formula  system  method  remark  result
vapor-phase exchange reaction [Pt(acac)2] + SiCl4 → [Pt(acac)Cl] + SiCl3OC(CH3)(CHC(CH3)(O))  acac: acetylacetonate  transition-state theory with Eckart tunneling on ωB97M-V//ωB97X-D3(BJ)  not checked against measurements  log10(k∞/cm³ molecule⁻¹ s⁻¹) at 100 °C -31.4; log10(k∞/cm³ molecule⁻¹ s⁻¹) at 200 °C -28.0; log10(k∞/cm³ molecule⁻¹ s⁻¹) at 300 °C -25.8; log10(k∞/cm³ molecule⁻¹ s⁻¹) at 400 °C -24.2
reaction of CrO2Cl2 with Si2Cl6 to form CrO2(SiCl3)Cl and SiCl4 in the gas phase  -  transition-state theory with Eckart tunneling on r2SCAN-D4//ωB97X-D3(BJ)  not checked against measurements  log10(k∞/cm³ molecule⁻¹ s⁻¹) at 100 °C -46.2; log10(k∞/cm³ molecule⁻¹ s⁻¹) at 200 °C -39.7; log10(k∞/cm³ molecule⁻¹ s⁻¹) at 300 °C -35.5; log10(k∞/cm³ molecule⁻¹ s⁻¹) at 400 °C -32.4
the gas-phase abstraction Al(CH3CH(CH3)O)(CH3)2 + O → Al(CH3CH(CH3)O)(CH2)(CH3) + OH  -  transition-state theory with Eckart tunneling on ωB97M-V//ωB97X-D3(BJ)  in ωB97M-V at 300 °C it's limited by collisions, so only an upper bound; overstated, as the saddle lies below the reactants; the pair may be trapped as a complex  log10(k∞/cm³ molecule⁻¹ s⁻¹) at 100 °C -9.2; log10(k∞/cm³ molecule⁻¹ s⁻¹) at 200 °C -9.2; log10(k∞/cm³ molecule⁻¹ s⁻¹) at 300 °C -9.1; log10(k∞/cm³ molecule⁻¹ s⁻¹) at 400 °C -9.1
the gas-phase ligand exchange Rh(CH3)F5 + Al(CH3)3 → Rh(CH3)2F4 + Al(CH3)2F  -  transition-state theory with Eckart tunneling on ωB97M-V//ωB97X-D3(BJ)  not checked against measurements; in ωB97M-V at 300 °C it's limited by collisions, so only an upper bound; a species has a lower, rearranged form; needs a change of spin, so may be far slower; a far lower saddle may exist; overstated, as the saddle lies below the reactants; the pair may be trapped as a complex; a path in another spin may be far faster; a species is a high-lying quartet, not what would really form  log₁₀(k∞/cm³ molecule⁻¹ s⁻¹) at 100 °C for the quartet pathway -9.5; log₁₀(k∞/cm³ molecule⁻¹ s⁻¹) at 200 °C for the quartet pathway -9.5; log₁₀(k∞/cm³ molecule⁻¹ s⁻¹) at 300 °C for the quartet pathway -9.4; log₁₀(k∞/cm³ molecule⁻¹ s⁻¹) at 400 °C for the quartet pathway -9.4